Computed values

Q: What does PBE give for Pb5SnS3Se3 (Cm)?
A: The ΔH_f is -0.54 eV/atom.